Computed values

amorphous form of InGaZnO4, O atom (bonded to 2 In, 1 Ga and 1 Zn; 2.50 Å from the defect) at an O vacancy (charge +2; the missing O was bonded to 1 In, 1 Ga and 2 Zn; nearest metals Zn at 2.2 Å, Zn at 2.4 Å, Ga at 2.5 Å, In at 2.6 Å and Ga at 3.5 Å) by HSE06 on r²SCAN geometries (remark: such values missed their lab check; a learned potential made the glass) => quadrupole coupling C_Q of ¹⁷O 3.72 MHz
amorphous In-Ga-O with In:Ga = 1:1, O atom (bonded to 2 In and 2 Ga; to 2 In and 1 Ga without the defect; 3.30 Å from the defect) at an O vacancy (charge 0; the missing O was bonded to 1 In and 2 Ga; nearest metals Ga at 1.4 Å, In at 1.9 Å, Ga at 2.2 Å, In at 3.6 Å and Ga at 3.7 Å) by HSE06 on r²SCAN geometries (remark: such values missed their lab check; a learned potential made the glass) => quadrupole coupling C_Q of ¹⁷O 4.78 MHz
amorphous In-Ga-O with In:Ga = 2:1, O atom (bonded to 4 In; 3.81 Å from the defect) at an O vacancy holding one H (charge +1; as H on metal; the missing O was bonded to 2 In and 1 Ga; nearest metals Ga at 1.9 Å, In at 2.3 Å, In at 2.6 Å, In at 3.2 Å and In at 3.4 Å) by HSE06 on r²SCAN geometries (remark: such values missed their lab check; a learned potential made the glass) => quadrupole coupling C_Q of ¹⁷O -3.15 MHz
amorphous In-Zn-O with In:Zn = 2:1, O atom (bonded to 2 In and 2 Zn at 1.89 to 2.21 Å), defect-free, quenched sample 4 by HSE06 on r²SCAN geometries (remark: such values missed their lab check; a learned potential made the glass) => quadrupole coupling C_Q of ¹⁷O -2.05 MHz
amorphous In-Ga-O with In:Ga = 3:1, O atom (bonded to 3 In; 1.93 Å from the defect) at interstitial H (charge +1; as a hydroxyl; nearest metals Ga at 2.4 Å, In at 2.6 Å, In at 2.7 Å, In at 2.8 Å and In at 3.1 Å) by r²SCAN (remark: such values missed their lab check; a learned potential made the glass) => quadrupole coupling C_Q of ¹⁷O 3.98 MHz, field-gradient asymmetry η 0.71
amorphous In-Ga-Zn oxide (In:Ga:Zn = 1:3:6), O atom (bonded to 3 Ga at 1.88 to 1.92 Å), defect-free, quenched sample 8 by r²SCAN (remark: such values missed their lab check; a learned potential made the glass) => quadrupole coupling C_Q of ¹⁷O 4.50 MHz, field-gradient asymmetry η 0.53
amorphous In-Ga-Zn oxide (In:Ga:Zn = 2:1:3), O atom (bonded to 1 In and 3 Zn; 3.80 Å from the defect) at interstitial H (charge -1; as a hydroxyl; nearest metals Ga at 2.3 Å, Zn at 2.6 Å, Ga at 2.6 Å, In at 2.8 Å and In at 2.8 Å) by r²SCAN (remark: such values missed their lab check; a learned potential made the glass; metals trap two of the electrons, and in HSE06 such forms are almost never as stable as charge +1; includes a lasting rearrangement of the glass; the sign means little, as η is near 1) => quadrupole coupling C_Q of ¹⁷O 1.95 MHz, field-gradient asymmetry η 0.94
amorphous In-Ga-O with In:Ga = 1:2, O atom (bonded to 3 Ga; 2.28 Å from the defect) at interstitial H (charge -1; as H on metal; nearest metals In at 1.8 Å, In at 1.9 Å, Ga at 2.6 Å, Ga at 3.0 Å and Ga at 3.1 Å) by LAK on r²SCAN geometries (remark: such values missed their lab check; a learned potential made the glass; usually not the lowest form at this charge; includes a lasting rearrangement of the glass) => quadrupole coupling C_Q of ¹⁷O 6.47 MHz
amorphous Ga-Zn-O with Ga:Zn = 5:1, O atom (bonded to 2 Ga and 1 Zn at 1.84 to 1.98 Å), defect-free, quenched sample 7 by HSE06 on r²SCAN geometries (remark: such values missed their lab check; a learned potential made the glass) => quadrupole coupling C_Q of ¹⁷O 5.64 MHz
amorphous In-Zn oxide (In:Zn = 5:1), O atom (bonded to 3 In and 1 Zn; 3.29 Å from the defect) at an O vacancy (charge +2; the missing O was bonded to 4 In; nearest metals In at 2.3 Å, In at 2.7 Å, In at 2.7 Å, In at 2.8 Å and In at 3.4 Å) by HSE06 on r²SCAN geometries (remark: such values missed their lab check; a learned potential made the glass) => quadrupole coupling C_Q of ¹⁷O 3.75 MHz
amorphous indium gallium zinc oxide with an atomic ratio of In:Ga:Zn = 1:3:2, O atom (bonded to 2 Ga and 2 Zn; 3.79 Å from the defect) at an O vacancy with one H 3.8 Å away (charge -1; as H on metal; the missing O was bonded to 3 Ga; the metals nearest to the vacant site are Ga at 1.4 Å, In at 2.1 Å, Zn at 2.4 Å, Ga at 3.3 Å and Ga at 3.4 Å) by r²SCAN (remark: such values missed their lab check; a learned potential made the glass; metals trap two of the electrons, and in HSE06 such forms are almost never as stable as charge +1) => quadrupole coupling C_Q of ¹⁷O -2.36 MHz, field-gradient asymmetry η 0.58
amorphous In-Ga-Zn oxide (In:Ga:Zn = 1:4:1), O atom (neighbours Ga at 1.80 Å (which has 4 O), Zn at 1.89 Å (4 O), Zn at 1.95 Å (3 O); 2.41 Å from the defect) at an O vacancy holding one H (charge +1; as H on metal; the missing O was bonded to 1 In, 1 Ga and 1 Zn; nearest metals Ga at 2.1 Å, Zn at 2.1 Å, In at 2.7 Å, Ga at 2.7 Å and Zn at 3.1 Å) by HSE06 on r²SCAN geometries (remark: such values missed their lab check; a learned potential made the glass; the sign means little, as η is near 1) => quadrupole coupling C_Q of ¹⁷O 4.25 MHz, field-gradient asymmetry η 0.93
amorphous In-Ga-Zn oxide (In:Ga:Zn = 1:1:2), O atom (bonded to 3 In and 1 Zn; 2.63 Å from the defect) at an O vacancy holding two H (charge 0; as two H on metals; the missing O was bonded to 1 In, 1 Ga and 2 Zn; nearest metals In at 2.1 Å, Zn at 2.1 Å, Zn at 2.1 Å, Ga at 2.5 Å and Zn at 3.4 Å) by r²SCAN (remark: such values missed their lab check; a learned potential made the glass) => quadrupole coupling C_Q of ¹⁷O 1.55 MHz, field-gradient asymmetry η 0.47
amorphous In-Zn-O with In:Zn = 1:1, O atom (bonded to 3 In and 2 Zn at 2.06 to 2.29 Å), defect-free, quenched sample 6 by HSE06 on r²SCAN geometries (remark: such values missed their lab check; a learned potential made the glass) => quadrupole coupling C_Q of ¹⁷O 1.33 MHz
amorphous In-Ga-O with In:Ga = 1:5, O atom (bonded to 1 In and 2 Ga; 2.94 Å from the defect) at an O vacancy (charge +2; the missing O was bonded to 3 Ga; nearest metals Ga at 1.6 Å, Ga at 2.4 Å, Ga at 3.1 Å, In at 3.3 Å and Ga at 3.6 Å) by LAK on r²SCAN geometries (remark: such values missed their lab check; a learned potential made the glass; includes a lasting rearrangement of the glass) => quadrupole coupling C_Q of ¹⁷O 5.85 MHz
amorphous Ga-Zn-O with Ga:Zn = 2:1, O atom (bonded to 2 Ga and 1 Zn; 2.95 Å from the defect) at an O vacancy (charge +2; the missing O was bonded to 3 Ga; nearest metals Ga at 2.3 Å, Ga at 2.4 Å, Ga at 2.7 Å, Zn at 2.9 Å and Ga at 3.1 Å) by r²SCAN (remark: such values missed their lab check; a learned potential made the glass; includes a lasting rearrangement of the glass) => quadrupole coupling C_Q of ¹⁷O 5.46 MHz, field-gradient asymmetry η 0.59